Computed values

Ca₁₂Ag₆Ga (space group Im3̄, cubic) / DFT-r2SCAN / volume: 30 Å³ per atom
TlBaPb₂Cl₈ (space group Pmmm, orthorhombic) / DFT-HSE06 / calculated least direct gap: 0.90 eV / calculated band gap with spin-orbit coupling: 0.82 eV
La2Al2Ge2C (space group C2/m) / DFT-r2SCAN / electrons per atom (filled shells, Ge 4p): 3.1 / band centre from the Fermi level (filled shells, Ge 4p): -2.35 eV / electrons per atom (filled shells, C 2p): 3.5 / band centre from the Fermi level (filled shells, C 2p): -2.65 eV
Nd₄Si₃S₁₂ (space group R3c, rhombohedral) / DFT-r2SCAN (remark: 4f levels left out) / calculated least direct gap: 2.43 eV